{"formula": "Mo3N7TaW3", "sg": "No. 8", "case": "Nb(Mo) center (site 1 of 3), 1/9 substitution", "xc": "DFT-HSE06", "substitution energy [eV]": -2.21}
{"formula": "O2Sr", "sg": "No. 63", "case": "Ce(Sr) center, 1/12 substitution", "xc": "DFT-r2SCAN", "net spin moment of the cell [μB]": 2, "largest spin moment on one atom [μB]": 0.710}
{"formula": "Ag2CuIn4", "sg": "C2/m", "case": "(001) surface, 10.8 Å film", "xc": "DFT-HSE06", "remark": "doubtful: it includes the strain energy of another functional's geometry", "surface energy [J/m2]": 0.63}
{"formula": "SnSi5C6", "sg": "Cm", "xc": "PBE0@PBE", "calculated widest gap near the Fermi level [eV]": 3.501, "calculated gap between filled and empty levels [eV]": 3.501}
{"formula": "La2O6U", "sg": "No. 164", "case": "(11-20) face, t_film = 7.8 Å", "xc": "MGGAC", "electron affinity [eV]": 3.09}
{"formula": "ordered In0.5Al0.5P0.25Sb0.75", "sg": "No. 35", "xc": "DFT-HSE06", "density [g/cm³]": 4.785, "mean distance to the nearest neighbour [Å]": 2.573, "lattice constant a [Å]": 8.701, "lattice constant b [Å]": 8.762, "lattice constant c [Å]": 6.189, "mean distance from Sb to its 4 nearest neighbours [Å]": 2.730}
{"formula": "ordered TlCl0.6Br0.4", "sg": "No. 12", "case": "(010) face, t_film = 8.8 Å", "xc": "r2SCAN+SOC", "remark": "doubtful: it includes the strain energy of another functional's geometry", "surface energy [J/m2]": 0.15}
{"formula": "Mg3S5SeZn3", "sg": "No. 1", "xc": "DFT-HSE06", "energy of mixing from Zn6S5Se and Mg6S5Se in the R3 structure [meV/atom]": 6.584}
{"formula": "I6MnRb2", "sg": "No. 225", "case": "(111) face, t_film = 6.4 Å", "xc": "DFT-PBEsol", "largest spin moment on one atom [μB]": 3.189}
{"formula": "Ga7AlSb8", "sg": "Pmm2", "case": "neutral Al-on-Ga antisite (site 3 of 5), 32-atom cell, from the pure elements", "xc": "r2SCAN+D3(BJ)-ATM", "formation energy [eV]": -0.02}
{"formula": "anti-bixbyite Mg3N2", "case": "Br(N) center (site 2 of 2), 1/16 substitution", "xc": "DFT-r2SCAN", "lattice constant a [Å]": 10.14, "mean distance from the doped site to its 6 nearest neighbours [Å]": 2.607, "change in volume per atom [%]": 6.394}
{"formula": "BaS", "sg": "P63/mmc", "xc": "DFT-PBEsol", "calculated band gap [eV]": 1.80, "experiment": "BaS (Fm-3m): band gap 3.78 eV"}
{"formula": "CuHfPd", "sg": "No. 107", "case": "(110) face, t_film = 14.3 Å", "xc": "r2SCAN+SOC", "calculated band gap [eV]": 0.00}
{"formula": "HfOZnZr2", "sg": "No. 36", "xc": "MACE-MPA-0 (machine-learned potential)", "transverse speed of sound in a polycrystal [km/s]": 2.717, "elastic Debye temperature [K]": 353.0}
{"formula": "Sc2FeS4", "sg": "I41/amd", "case": "Cd substituting for Fe, 1 in 4", "xc": "PBEsol+DMFT", "largest lasting moment of a d shell in the paramagnet [μB]": 3.400, "largest instantaneous moment of a d shell [μB]": 3.469}
{"formula": "CrGaPt6", "sg": "No. 123", "case": "Pb(Ga) center, 1/4 substitution", "xc": "DFT-r2SCAN", "substitution energy [eV]": 1.67}